## La3ScGe3 [P-6m2], (11-20) surface, 7.0 Å film
vdW-DF2 results
remark: doubtful: it includes the strain energy of another functional's geometry
surface energy per unit area: 1.0 J m-2

## MgCdTe2 [P3m1], (11-20) surface, 4.6 Å film
DFT (LDA) results
remark: doubtful: it includes the strain energy of another functional's geometry
surface energy per unit area: 0.4 J m-2

## ScAlO3 [R3m], (11-20) surface, 11.2 Å film
DFT (PBEsol) results
surface energy per unit area: 1.4 J m-2

## (010) orthorhombic ordered Cd<sub>0.5</sub>Zn<sub>0.5</sub>Se surface [No. 26], 14.4 Å thin film
DFT (LDA) results
surface energy per unit area: 0.4 J m-2

## (100) tetragonal Rh-Cu-Al compound RhCuAl<sub>4</sub> surface [No. 97], 6.0 Å thin film
DFT (PBE) results
surface energy per unit area: 1.5 J m-2

## (110) zinc blende CdTe surface [No. 216], 9.1 Å thin film
PET-OMat-S (machine-learned potential) results
surface energy per unit area: 0.2 J m-2

## (010) orthorhombic ordered W<sub>0.25</sub>Mo<sub>0.75</sub> surface [No. 71], 8.9 Å thin film
DFT (LDA) results
remark: doubtful: it includes the strain energy of another functional's geometry
surface energy per unit area: 3.3 J m-2

## InSb [Pmmn], (010) surface, 9.1 Å film
r2SCAN+D3(BJ) results
remark: doubtful: it includes the strain energy of another functional's geometry
surface energy per unit area: 0.5 J m-2